First-principles data

Crystal & System & Theory & Remark & Result \\
\hline
amorphous In-Zn oxide (In:Zn = 2:1) & In atom (bonded to 5 O; 3.83 Å from the defect) at an O vacancy holding one H (charge +1; as H on metal; the missing O was bonded to 3 In; nearest metals In at 1.7 Å, In at 2.0 Å, In at 3.3 Å, Zn at 3.5 Å and In at 3.6 Å) & HSE06 on r2SCAN geometries & such values missed their lab check, which had only other elements; a learned potential made the glass; includes a lasting rearrangement of the glass & ¹¹⁵In quadrupole coupling C_Q (eQV_zz/h) -72 MHz \\
amorphous 2:1:3 indium-gallium-zinc oxide & In atom (bonded to 6 O; 3.63 Å from the defect) at two interstitial H from a split H2 (charge 0; as one H on metal and a hydroxyl; the metals nearest to either H are Zn at 1.7 Å, Zn at 1.8 Å, Zn at 2.2 Å, In at 2.6 Å and In at 2.8 Å) & LAK on r2SCAN geometries & such values missed their lab check, which had only other elements; a learned potential made the glass & ¹¹⁵In quadrupole coupling C_Q (eQV_zz/h) 94 MHz \\
amorphous indium-zinc oxide (5:1 In:Zn) & In atom (bonded to 5 O at 2.03 to 2.29 Å), undefected host, quenched structure no. 3 & HSE06 on r2SCAN geometries & such values missed their lab check, which had only other elements; a learned potential made the glass & ¹¹⁵In quadrupole coupling C_Q (eQV_zz/h) -432 MHz \\
amorphous In-Zn oxide (In:Zn = 1:1) & In atom (bonded to 6 O at 2.10 to 2.39 Å), defect-free, quenched sample 6 & HSE06 on r2SCAN geometries & such values missed their lab check, which had only other elements; a learned potential made the glass; the sign means little, as η is near 1 & ¹¹⁵In quadrupole coupling C_Q (eQV_zz/h) 181 MHz \\
amorphous indium-gallium oxide (3:1 In:Ga) & In atom (bonded to 6 O; 3.60 Å from the defect) at an O vacancy (charge 0; the missing O was bonded to 3 In and 1 Ga; nearest metals In at 1.7 Å, In at 2.0 Å, Ga at 2.4 Å, In at 2.7 Å and In at 3.6 Å) & HSE06 on r2SCAN geometries & such values missed their lab check, which had only other elements; a learned potential made the glass & ¹¹⁵In quadrupole coupling C_Q (eQV_zz/h) 201 MHz \\
amorphous In-Ga-Zn oxide (In:Ga:Zn = 3:1:1) & In atom (bonded to 6 O; to 5 O without the defect; 2.48 Å from the defect) at interstitial H (charge -1; as a hydroxyl; nearest metals Ga at 2.4 Å, In at 2.5 Å, In at 2.6 Å, Ga at 2.9 Å and In at 3.1 Å) & DFT-r2SCAN & such values missed their lab check, which had only other elements; a learned potential made the glass; it may ionize in a larger cell; metals trap two of the electrons, and in HSE06 such forms are almost never as stable as charge +1; includes a lasting rearrangement of the glass & ¹¹⁵In quadrupole coupling C_Q (eQV_zz/h) -100 MHz; quadrupole asymmetry parameter η 0.43 \\
amorphous 10:1:1 indium-gallium-zinc oxide & In atom (bonded to 5 O at 2.08 to 2.24 Å), undefected host, quenched structure no. 5 & DFT-r2SCAN & such values missed their lab check, which had only other elements; a learned potential made the glass & ¹¹⁵In quadrupole coupling C_Q (eQV_zz/h) 202 MHz; quadrupole asymmetry parameter η 0.46 \\
amorphous In-Ga-Zn oxide (In:Ga:Zn = 2:3:1) & In atom (bonded to 5 O; to 6 O without the defect; 2.60 Å from the defect) at an O vacancy with one H 3.4 Å away (charge -1; as H on metal; the missing O was bonded to 2 In, 1 Ga and 1 Zn; the metals nearest to the vacant site are In at 1.5 Å, In at 1.8 Å, In at 2.6 Å, In at 2.8 Å and Ga at 3.4 Å) & DFT-r2SCAN & such values missed their lab check, which had only other elements; a learned potential made the glass; metals trap two of the electrons, and in HSE06 such forms are almost never as stable as charge +1 & ¹¹⁵In quadrupole coupling C_Q (eQV_zz/h) 170 MHz; quadrupole asymmetry parameter η 0.85 \\